Calculated properties

transition-state theory on rev-vdW-DF2//r2SCAN+rVV10 run on amorphous InGaZnO4 with 6.9 OH per nm², reaction O-H* + O-Ta(NtBu)(NEt2)2* → (O)2Ta(NtBu)(NEt2)* + HNEt2 (later ligand exchange; following O-H* + Ta(NtBu)(NEt2)3 → O-Ta(NtBu)(NEt2)2* + HNEt2; the grafted Ta is bonded to two O of the surface), 1.16 nm² cell (remark: r2SCAN+rVV10 missed its lab check on barriers; a higher saddle may lie on the way; a lower path may exist; one patch of a glass that a learned potential made; the products lie above the transition state) finished: log10 of the rate constant in s⁻¹ at 100 °C = 1.6, log10 of the rate constant in s⁻¹ at 200 °C = 3.8, log10 of the rate constant in s⁻¹ at 300 °C = 5.3, log10 of the rate constant in s⁻¹ at 400 °C = 6.3
r2SCAN+rVV10 run on free-standing (001) slab of monoclinic (P21/c) ZrO2 with 6 cation layers, 3 H2O adsorbed on each surface per 27 Å² cell (remark: not checked against measurements) finished: ⟨d_bond⟩ in cation layer 1 from the surface (both faces averaged) = 2.155 Å, ⟨d_bond⟩ in cation layer 2 from the surface (both faces averaged) = 2.145 Å, ⟨d_bond⟩ in cation layer 3 from the surface (both faces averaged) = 2.144 Å
hybrid DFT (HSE06) run on α-quartz SiO2 [P3221], B on Si's site next to interstitial Li, charge +1, spin 1/2, about C1 symmetry, nucleus: O with 1 Si at 1.67 Å and 1 Li at 1.90 Å, with the most spin finished: ¹⁷O HFC principal value Aii (lowest in magnitude) = 88.1 MHz, oxygen-17 hyperfine interaction tensor eigenvalue with the middle absolute value = 89.2 MHz, largest-magnitude principal value of the ¹⁷O hyperfine tensor = -310 MHz, core-polarization contribution to the ¹⁷O isotropic hyperfine coupling constant = 111 MHz
rev-vdW-DF2 run on hydroxylated anatase TiO2(001), with 4.7 terminal OH per nm², band of the O-H stretch of hydrogen-bonded OH bonded to Ti (the higher in wavenumber of 2 such; one mode per cell), 1.3 nm² cell (remark: the real surface's full reconstruction is left out) finished: mean bond length ⟨r⟩ of the stretching bonds = 1.011 Å
ωB97M-V/SMD//B3LYP-D4 run on aqueous-phase Si–N bond cleavage of Si(OSiH3)2(NH2)–NHSiH3 (silicon oxynitride cluster) by HF alongside H3PO4, 3 additional explicit water molecules, 1 M preassociated etchant, associative pathway (remark: this method missed its lab check; probably overstates the barrier, as another protonated group would leave first; ωB97M-V's Si-N barriers are far below those from measured etch rates) finished: gas-phase electronic contribution to the activation free energy at 25 °C = 196.3 kJ/mol, contribution of implicit solvation to the free energy of activation at 25 °C = -114.7 kJ/mol, ZPE part of the Gibbs barrier (25 °C) = -4.7 kJ/mol, thermal correction to ΔH‡ at 25 °C (ZPE not included) = 3.1 kJ/mol, −TΔ‡S (25 °C) = -8.8 kJ/mol
r2SCAN+rVV10//rev-vdW-DF2 run on CH3CH2OH(ads) on N(CH3)2-precovered Mo(110) with a N(CH3)2 areal density of 4.5 × 10^14 cm⁻², simulation cell of 1.12 nm² in the surface plane (remark: the same calculation in rev-vdW-DF2 missed its lab check on clean surfaces; the layer rearranges into a higher form than its reference, and a lower one may exist) finished: adsorption energy, with more negative values meaning stronger binding = -0.37 eV
hybrid DFT (HSE06) run on 4H-SiC [P63mc], Ga on Si's site next to Mg on Si's site, 4H polytype, charge 0, spin 3/2, on the hexagonal site of Si and the quasi-cubic site of Si, about Cs symmetry finished: total spin-up minus spin-down population of the C atoms = 2.76 electrons, total spin-up minus spin-down population of the Ga atoms = 0.01 electrons, total spin-up minus spin-down population of the Mg atoms = 0.15 electrons, total spin-up minus spin-down population of the Si atoms = 0.08 electrons
hybrid DFT (HSE06) run on zinc-blende indium phosphide, C incorporated on the P sublattice neighboring C incorporated on the P sublattice, most stable geometry for each charge state finished: lowest principal value of the defect elastic dipole, q = +2, Fermi energy at the valence-band maximum (expansion positive) = -4.0 eV, middle principal elastic dipole moment at charge +2, Fermi level at VBM (sign convention: positive expands the crystal) = -0.8 eV, largest elastic dipole eigenvalue at charge +2, Fermi energy at the valence-band maximum (positive if the lattice expands) = 0.0 eV
TASK run on C on Si's site near the interface of nitrided SiO2 on the polar faces of 4H-SiC, 1.1 Å into the 4H-SiC from interface 2, the C face, (000-1), of 4H-SiC against nitrided SiO2, at a site bonded to 2 C + 2 N (remark: one site in one model; includes a wider rearrangement of the stack; its rebonding leaves an atom further out short of a bond; the same calculation in HSE06 missed its lab check) finished: (+1/0) charge transition level above the VBM of 4H-SiC = 0.51 eV
r2SCAN+rVV10 run on single Cl adatom on monolayer MoTe2 finished: nearest-neighbor Te distance at the saddle point of the minimum-barrier hop = 3.07 Å, height h at the TS of the most favorable hop, above the top atom of the clean surface = 2.35 Å, Bader charge at the transition state for the most favourable hop = -0.61 e, adatom spin moment magnitude (Hirshfeld) at the lowest-barrier hopping saddle point = 0.13 μ_B
r2SCAN+rVV10 run on shorted capacitor of wurtzite Al0.67Sc0.33N (0001) on Pt(111) and under Nb-ended NbN(111), 8 cation planes thick, ordered alloy with zigzag chains of the rarer cation, fcc Pt and rock-salt NbN strained to fit the film, abrupt single-domain model, polarized away from the top interface (remark: not checked against measurements; the top electrode is strained by up to 5.0%) finished: out-of-plane electric field in the film (negative when opposite to the polarization) = 5.8 MV/cm
transition-state theory on HSE06-D3(BJ)//r2SCAN+rVV10 run on otherwise clean GaAs(110) under −3.0% in-plane strain, reaction CH3* + H* → CH4(g) (recombinative desorption) at two bonded surface atoms (Ga-CH3 and As-H), 1.27 nm² slab cell (remark: r2SCAN+rVV10 missed its lab check on barriers; a higher saddle may lie on the way) finished: log10 of the rate constant in s⁻¹ at 400 °C = 1.6, log10 of the rate constant in s⁻¹ at 550 °C = 3.6, log10 of the rate constant in s⁻¹ at 700 °C = 5.1
binary-encounter-Bethe (BEB) theory on G0W0 levels//ωB97X-D3(BJ) run on gaseous Mg(EtCp)(NH2), name: amido(ethylcyclopentadienyl)magnesium (remark: this method missed its lab check) finished: maximum of the total ionization cross section σ_ion(E) for electron collisions = 23.5 Å²
DD-r2SCAN run on ferroelectric orthorhombic hafnia, La incorporated on the Hf sublattice neighboring N incorporated on the O sublattice, most stable geometry for each charge state (remark: not checked against measurements) finished: lowest principal value of the force dipole tensor at defect charge q = 0 (positive when it dilates the crystal) = 14.4 eV, middle principal value of the elastic dipole tensor Pij at q = 0 (positive = expands the crystal) = 17.1 eV, P1 in the 0 charge state (elastic dipole principal values ordered P1 ≥ P2 ≥ P3, positive for dilatation of the crystal) = 30.7 eV
HSE06 on r2SCAN+rVV10 geometries run on ZrO2 (polar orthorhombic, No. 29) doped with La on 6.25% of cation sites and H on 3.12% of anion sites, σ = 0, Zr30La2O62H2 SQS (one configuration), homogeneous P reversal through Pbcm, O anions traversing the metal planes finished: calculated electronic band gap (at the transition state) = 5.44 eV
B3LYP-D4/C-PCM with no outer waters run on [Zr(C6H5O3)(OH)3(H2O)](aq), distorted octahedral, singlet, ligand bound by 1 carbonyl O and 1 phenolic O; ligand, in any protonation state: maltolate finished: r(Zr–O_phenolic) = 2.143 Å, Zr–O (ligand carbonyl) bond distance = 2.268 Å, minimum Zr–OH bond distance = 2.009 Å, longest Zr–O(hydroxide) bond length = 2.020 Å, d(Zr–OH2) = 2.387 Å